compound & system & functional & remark & result \\
\hline
Na–Ar pair (neutral atoms, isolated) & lowest state identified, atoms colliding head-on, vs. initial relative kinetic energy & scalar-relativistic MP2 & not checked against measurements & r$_{min}$ at 1000 eV 0.3935 Å; r$_{min}$ at 3000 eV 0.2386 Å \\
Cu–W pair (neutral atoms, isolated) & lowest state identified, atoms colliding head-on, vs. initial relative kinetic energy & scalar-relativistic MP2 & not checked against measurements & r$_{min}$ at 300 eV 0.859 Å \\
an isolated pair of neutral B and Cs atoms & lowest electronic state found, head-on collision, by centre-of-mass energy & scalar-relativistic r²SCAN & not checked against measurements; the basis may hold a barely bound electron too tightly & r$_{min}$ at 1000 eV 0.4155 Å \\
Se–Bi pair (neutral atoms, isolated) & lowest state identified, atoms colliding head-on, vs. initial relative kinetic energy & scalar-relativistic MP2 & not checked against measurements; lacks spin-orbit coupling, which matters here & r$_{min}$ at 1 eV 1.942 Å; r$_{min}$ at 3 eV 1.868 Å; r$_{min}$ at 10 eV 1.709 Å; r$_{min}$ at 30 eV 1.491 Å; r$_{min}$ at 100 eV 1.209 Å \\
Ti–Pb pair (neutral atoms, isolated) & lowest state identified, atoms colliding head-on, vs. initial relative kinetic energy & scalar-relativistic Hartree-Fock & not checked against measurements & r$_{min}$ at 300 eV 0.899 Å; r$_{min}$ at 1000 eV 0.653 Å; r$_{min}$ at 3000 eV 0.4642 Å \\
Ba–Hg pair (neutral atoms, isolated) & lowest state identified, atoms colliding head-on, vs. initial relative kinetic energy & scalar-relativistic Hartree-Fock & not checked against measurements & r$_{min}$ at 1 eV 2.902 Å; r$_{min}$ at 3 eV 2.453 Å; r$_{min}$ at 10 eV 2.012 Å; r$_{min}$ at 30 eV 1.649 Å; r$_{min}$ at 100 eV 1.315 Å; r$_{min}$ at 300 eV 1.052 Å \\
F–Ru pair (neutral atoms, isolated) & lowest state identified, atoms colliding head-on, vs. initial relative kinetic energy & scalar-relativistic PBE0 & not checked against measurements & r$_{min}$ at 1 eV 1.421 Å; r$_{min}$ at 3 eV 1.369 Å; r$_{min}$ at 10 eV 1.252 Å; r$_{min}$ at 30 eV 1.083 Å; r$_{min}$ at 100 eV 0.854 Å; r$_{min}$ at 300 eV 0.657 Å \\
H–Ar pair (neutral atoms, isolated) & lowest state identified, atoms colliding head-on, vs. initial relative kinetic energy & scalar-relativistic ωB97M-V & not checked against measurements & r$_{min}$ at 1 eV 1.699 Å; r$_{min}$ at 3 eV 1.278 Å; r$_{min}$ at 10 eV 0.894 Å; r$_{min}$ at 30 eV 0.654 Å; r$_{min}$ at 100 eV 0.4357 Å; r$_{min}$ at 300 eV 0.2563 Å \\
Mn–Cd pair (neutral atoms, isolated) & lowest state identified, atoms colliding head-on, vs. initial relative kinetic energy & scalar-relativistic r²SCAN & not checked against measurements & r$_{min}$ at 1000 eV 0.607 Å; r$_{min}$ at 3000 eV 0.4287 Å \\
Co–Ta pair (neutral atoms, isolated) & lowest state identified, atoms colliding head-on, vs. initial relative kinetic energy & scalar-relativistic PBE0 & not checked against measurements; lacks spin-orbit coupling, which matters here & r$_{min}$ at 1 eV 1.655 Å; r$_{min}$ at 3 eV 1.568 Å; r$_{min}$ at 10 eV 1.426 Å; r$_{min}$ at 30 eV 1.256 Å; r$_{min}$ at 100 eV 1.041 Å \\
F–Ne pair (neutral atoms, isolated) & lowest state identified, atoms colliding head-on, vs. initial relative kinetic energy & scalar-relativistic PBE0 & not checked against measurements & r$_{min}$ at 1 eV 1.660 Å; r$_{min}$ at 3 eV 1.436 Å; r$_{min}$ at 10 eV 1.188 Å; r$_{min}$ at 30 eV 0.896 Å; r$_{min}$ at 100 eV 0.644 Å; r$_{min}$ at 300 eV 0.4653 Å \\
Cl–V pair (neutral atoms, isolated) & lowest state identified, atoms colliding head-on, vs. initial relative kinetic energy & scalar-relativistic LDA & not checked against measurements & r$_{min}$ at 1000 eV 0.467 Å; r$_{min}$ at 3000 eV 0.3074 Å \\
C–La pair (neutral atoms, isolated) & lowest state identified, atoms colliding head-on, vs. initial relative kinetic energy & scalar-relativistic MP2 & not checked against measurements; less sure, as one determinant describes the pair poorly & r$_{min}$ at 30 eV 1.120 Å; r$_{min}$ at 3000 eV 0.280 Å \\
Rb–Hg pair (neutral atoms, isolated) & lowest state identified, atoms colliding head-on, vs. initial relative kinetic energy & scalar-relativistic CCSD(T) & not checked against measurements & r$_{min}$ at 1 eV 2.696 Å; r$_{min}$ at 3 eV 2.321 Å; r$_{min}$ at 10 eV 1.897 Å; r$_{min}$ at 30 eV 1.552 Å; r$_{min}$ at 100 eV 1.227 Å; r$_{min}$ at 300 eV 0.970 Å \\
Al–Si pair (neutral atoms, isolated) & lowest state identified, atoms colliding head-on, vs. initial relative kinetic energy & scalar-relativistic ωB97M-V & not checked against measurements & r$_{min}$ at 1 eV 1.774 Å; r$_{min}$ at 3 eV 1.658 Å; r$_{min}$ at 10 eV 1.435 Å; r$_{min}$ at 30 eV 1.141 Å; r$_{min}$ at 100 eV 0.822 Å; r$_{min}$ at 300 eV 0.600 Å \\
an isolated pair of neutral K and Au atoms & lowest electronic state found, head-on collision, by centre-of-mass energy & scalar-relativistic Hartree-Fock & not checked against measurements & r$_{min}$ at 1000 eV 0.628 Å; r$_{min}$ at 3000 eV 0.442 Å \\
C–S pair (neutral atoms, isolated) & lowest state identified, atoms colliding head-on, vs. initial relative kinetic energy & scalar-relativistic ωB97M-V & not checked against measurements; the basis may hold a barely bound electron too tightly & r$_{min}$ at 3000 eV 0.1728 Å \\
an isolated pair of neutral Na and P atoms & lowest electronic state found, head-on collision, by centre-of-mass energy & scalar-relativistic Hartree-Fock & not checked against measurements & r$_{min}$ at 1 eV 2.104 Å; r$_{min}$ at 3 eV 1.851 Å; r$_{min}$ at 10 eV 1.473 Å; r$_{min}$ at 30 eV 1.093 Å; r$_{min}$ at 100 eV 0.798 Å; r$_{min}$ at 300 eV 0.588 Å \\
Li–Kr pair (neutral atoms, isolated) & lowest state identified, atoms colliding head-on, vs. initial relative kinetic energy & scalar-relativistic MP2 & not checked against measurements & r$_{min}$ at 1000 eV 0.2914 Å; r$_{min}$ at 3000 eV 0.1702 Å \\
Si–Zr pair (neutral atoms, isolated) & lowest state identified, atoms colliding head-on, vs. initial relative kinetic energy & scalar-relativistic CCSD(T) & not checked against measurements & r$_{min}$ at 1000 eV 0.517 Å; r$_{min}$ at 3000 eV 0.3431 Å \\
an isolated pair of neutral Ca and Ni atoms & lowest electronic state found, head-on collision, by centre-of-mass energy & scalar-relativistic PBE0 & not checked against measurements & r$_{min}$ at 1 eV 1.640 Å; r$_{min}$ at 3 eV 1.520 Å; r$_{min}$ at 10 eV 1.339 Å; r$_{min}$ at 30 eV 1.143 Å; r$_{min}$ at 100 eV 0.902 Å; r$_{min}$ at 300 eV 0.697 Å \\
Fe–Cd pair (neutral atoms, isolated) & lowest state identified, atoms colliding head-on, vs. initial relative kinetic energy & scalar-relativistic CCSD(T) & not checked against measurements & r$_{min}$ at 3000 eV 0.4334 Å \\
C–Ta pair (neutral atoms, isolated) & lowest state identified, atoms colliding head-on, vs. initial relative kinetic energy & scalar-relativistic MP2 & not checked against measurements; lacks spin-orbit coupling, which matters here & r$_{min}$ at 1 eV 1.319 Å; r$_{min}$ at 3 eV 1.281 Å; r$_{min}$ at 10 eV 1.187 Å; r$_{min}$ at 30 eV 1.040 Å; r$_{min}$ at 100 eV 0.832 Å \\
an isolated pair of neutral O and Cl atoms & lowest electronic state found, head-on collision, by centre-of-mass energy & scalar-relativistic ωB97M-V & not checked against measurements & r$_{min}$ at 1 eV 1.225 Å; r$_{min}$ at 3 eV 1.174 Å; r$_{min}$ at 10 eV 1.067 Å; r$_{min}$ at 30 eV 0.925 Å; r$_{min}$ at 100 eV 0.739 Å; r$_{min}$ at 300 eV 0.543 Å \\
isolated neutral Cr–Cr atom pair & lowest state identified, atoms colliding head-on, vs. initial relative kinetic energy & scalar-relativistic MP2 & not checked against measurements; less sure, as one determinant describes the pair poorly; far from CCSD(T), as second order isn't enough & r$_{min}$ at 10 eV 1.137 Å \\
Co–As pair (neutral atoms, isolated) & lowest state identified, atoms colliding head-on, vs. initial relative kinetic energy & scalar-relativistic LDA & not checked against measurements & r$_{min}$ at 1 eV 1.566 Å; r$_{min}$ at 3 eV 1.511 Å; r$_{min}$ at 10 eV 1.386 Å; r$_{min}$ at 30 eV 1.213 Å; r$_{min}$ at 100 eV 0.988 Å; r$_{min}$ at 300 eV 0.779 Å \\
As–Sr pair (neutral atoms, isolated) & lowest state identified, atoms colliding head-on, vs. initial relative kinetic energy & scalar-relativistic r²SCAN & not checked against measurements & r$_{min}$ at 1000 eV 0.617 Å; r$_{min}$ at 3000 eV 0.4337 Å \\
Al–Cs pair (neutral atoms, isolated) & lowest state identified, atoms colliding head-on, vs. initial relative kinetic energy & scalar-relativistic MP2 & not checked against measurements & r$_{min}$ at 1 eV 2.447 Å; r$_{min}$ at 3 eV 2.159 Å; r$_{min}$ at 10 eV 1.791 Å; r$_{min}$ at 30 eV 1.462 Å; r$_{min}$ at 100 eV 1.097 Å; r$_{min}$ at 300 eV 0.806 Å \\
Xe–Au pair (neutral atoms, isolated) & lowest state identified, atoms colliding head-on, vs. initial relative kinetic energy & scalar-relativistic MP2 & not checked against measurements; less sure, as one determinant describes the pair poorly & r$_{min}$ at 1000 eV 0.779 Å \\
As–Cd pair (neutral atoms, isolated) & lowest state identified, atoms colliding head-on, vs. initial relative kinetic energy & scalar-relativistic LDA & not checked against measurements & r$_{min}$ at 1000 eV 0.643 Å; r$_{min}$ at 3000 eV 0.4616 Å \\
an isolated pair of neutral Nb and Ir atoms & lowest electronic state found, head-on collision, by centre-of-mass energy & scalar-relativistic r²SCAN & not checked against measurements & r$_{min}$ at 300 eV 0.948 Å; r$_{min}$ at 1000 eV 0.719 Å; r$_{min}$ at 3000 eV 0.527 Å \\
an isolated pair of neutral Mg and Sb atoms & lowest electronic state found, head-on collision, by centre-of-mass energy & scalar-relativistic ωB97M-V & not checked against measurements & r$_{min}$ at 1 eV 2.150 Å; r$_{min}$ at 3 eV 1.944 Å; r$_{min}$ at 10 eV 1.643 Å; r$_{min}$ at 30 eV 1.322 Å; r$_{min}$ at 100 eV 1.014 Å; r$_{min}$ at 300 eV 0.776 Å \\